When In2NP [R3m] (at 8 GPa) is calculated with DFT (PBEsol), the atomic volume is 19 Å^3/atom.
We ran DFT (PBEsol) on InLi2AsI6 [R-3, #148] and found that its atomic volume is 35 Å^3/atom.
We ran DFT (PBEsol) on PbAlAg2La [P4/mmm, #123] and found that its atomic volume is 23 Å^3/atom.
When Pt3Zr3Ge2Si [P-62m, #189] is calculated with MACE-MPA-0 (machine-learned potential), the atomic volume is 17 Å^3/atom.
When Ba3GaO [Pm-3m] is calculated with r2SCAN meta-GGA, the atomic volume is 32 Å^3/atom.
We ran r2SCAN meta-GGA on CoFeTaTi [F-43m, #216] (biaxially strained by -1% in the (001) plane) and found that its atomic volume is 14 Å^3/atom.
We ran vdW-DF-cx on LuBaP2O8 [P-3m1, #164] and found that its atomic volume is 16 Å^3/atom.
When Ga2TeSe4 [I4/m, #87] (uniaxial [001] strain of +2%) is calculated with SCAN+rVV10, the atomic volume is 26 Å^3/atom.